BiSbTe3 (P2/m), cadmium on the antimony site, atomically ordered alloy by r²SCAN+rVV10 with HSE06 band edges (remark: this method missed its lab check) -> max. stable charge state q 0.00 e, lowest stable net charge -1 e
gamma-InSe (R3m), lithium interstitial by HSE (remark: a lower state may be missing; this method missed its lab check) -> max. stable charge state q 1 e, lowest stable net charge 0.00 e
ferroelectric LiNbO3 (R3c), interstitial Pt by r²SCAN with HSE06 band edges (remark: a lower state may be missing; a further charge may be stable; the carriers may be the host's own; a charge may not be stable; the guest may have taken a host atom's site) -> max. stable charge state q 6 e
GaAlSb2 (P-4m2), carbon on the antimony site, atomically ordered alloy by DD-RSH-CAM (remark: this method missed its lab check) -> max. stable charge state q 0.00 e, lowest stable net charge -1 e
galena (PbS), ruthenium interstitial by DD-RSH-CAM (remark: a lower state may be missing; a charge may not be stable; a further charge may be stable; this method missed its lab check) -> max. stable charge state q 3 e
Ga3AlP4 (P-43m), tungsten on the aluminum site, atomically ordered alloy by r²SCAN with HSE06 band edges -> max. stable charge state q 1 e, lowest stable net charge -1 e
Al2SbAs (P-4m2), silicon on the aluminum site, atomically ordered alloy by r²SCAN+rVV10 with HSE06 band edges (remark: this method missed its lab check) -> max. stable charge state q 1 e, lowest stable net charge 0.00 e
1T-HfS2 (P-3m1), silver interstitial by HSE (remark: a lower state may be missing; this method missed its lab check) -> max. stable charge state q 1 e, lowest stable net charge 0.00 e
YAG (Y3Al5O12), sodium on the aluminum site, 16a site, CN = 6 (O), d_avg = 1.92 Å by DD-RSH-CAM (remark: a charge may not be stable; a further charge may be stable) -> max. stable charge state q 0.00 e
antimonselite (Sb2Se3), magnesium interstitial by HSE (remark: a further charge may be stable; a lower state may be missing; this method missed its lab check) -> max. stable charge state q 2 e
Ge4Se3S (P-1), magnesium interstitial, atomically ordered alloy by HSE (remark: a further charge may be stable; a lower state may be missing; this method missed its lab check) -> max. stable charge state q 2 e
ZnTe, bismuth on the zinc site by HSE -> max. stable charge state q 1 e, lowest stable net charge -1 e
GaAl3P4 (P-43m), interstitial F, an ordered alloy by DD-RSH-CAM (remark: a lower state may be missing; this method missed its lab check) -> max. stable charge state q 1 e, lowest stable net charge -1 e
InAl3P4 (P-43m), antimony on the phosphorus site, atomically ordered alloy by HSE (remark: a charge may not be stable) -> max. stable charge state q 1 e, lowest stable net charge 0.00 e
α-GeSe (Pnma), gadolinium on the germanium site by r²SCAN+rVV10 with HSE06 band edges (remark: a further charge may be stable; this method missed its lab check) -> max. stable charge state q 1 e, lowest stable net charge 0.00 e
rock-salt PbSe, potassium on the lead site by DD-RSH-CAM (remark: this method missed its lab check) -> max. stable charge state q 0.00 e, lowest stable net charge -1 e
InAl3As4 (P-43m), interstitial Mo, an ordered alloy by HSE (remark: a lower state may be missing; a further charge may be stable; this method missed its lab check) -> max. stable charge state q 2 e, lowest stable net charge 0.00 e
InAlP2 (P-4m2), tungsten on the indium site by HSE (remark: a charge may not be stable) -> max. stable charge state q 2 e
Aurivillius-phase SrBi2Ta2O9 (Cmc21), interstitial Ag by DD-RSH-CAM (remark: a further charge may be stable; a lower state may be missing; this method missed its lab check) -> max. stable charge state q 3 e, lowest stable net charge 0.00 e
rhombohedral BaTiO3 (R3m), interstitial Pd by HSE (remark: a lower state may be missing; a further charge may be stable; a charge may not be stable; this method missed its lab check) -> max. stable charge state q 4 e
MgZnO2 (Pmc21), carbon on the oxygen site, ordered alloy structure, 2a position with a local environment of 2 Mg and 2 Zn, site–neighbour distances averaging 1.98 Å by HSE -> max. stable charge state q 6 e, lowest stable net charge -1 e
2H-MoSe2, barium on the molybdenum site by HSE (remark: a charge may not be stable; a further charge may be stable) -> max. stable charge state q 1 e, lowest stable net charge -2 e
Ga7AlAs8 (F-43m), Sb on Al's site, an ordered alloy by DD-RSH-CAM (remark: a further charge may be stable) -> max. stable charge state q 2 e, lowest stable net charge 0.00 e
ordered inverse spinel Zn2SnO4 (P4122), cobalt interstitial by r²SCAN with HSE06 band edges (remark: a lower state may be missing; a charge may not be stable; the carriers may be the host's own; the guest may have taken a host atom's site; a further charge may be stable) -> max. stable charge state q 4 e
Ge4SeS3 (P-1), iridium on the germanium site, ordered alloy, Wyckoff position 2i with 2 S and 1 Se neighbors at an average distance of 2.48 Å by DD-RSH-CAM -> max. stable charge state q 1 e, lowest stable net charge -3 e
B20 RuSi, manganese interstitial by r²SCAN with HSE06 band edges (remark: a lower state may be missing; a further charge may be stable; a charge may not be stable; this method missed its lab check) -> max. stable charge state q 3 e
zinc-blende ZnS (F-43m), Sc on Zn's site by HSE (remark: a further charge may be stable; this method missed its lab check) -> max. stable charge state q 1 e, lowest stable net charge 0.00 e
zinc-blende GeSi (F-43m), Pd on Si's site by DD-RSH-CAM -> max. stable charge state q 1 e
MgZn3Se4 (P-43m), antimony on the selenium site, atomically ordered alloy by HSE (remark: a charge may not be stable; a further charge may be stable; not checked against measurements) -> max. stable charge state q 4 e
MgZnSe2 (P-4m2), interstitial Cr, an ordered alloy by HSE (remark: a lower state may be missing; a further charge may be stable; this method missed its lab check) -> max. stable charge state q 2 e, lowest stable net charge 0.00 e
macedonite (PbTiO3), rhodium on the lead site by DD-RSH-CAM (remark: a charge may not be stable) -> max. stable charge state q 2 e
Si2CN4 (Aea2), beryllium on the silicon site by DD-RSH-CAM (remark: a charge may not be stable) -> max. stable charge state q 3 e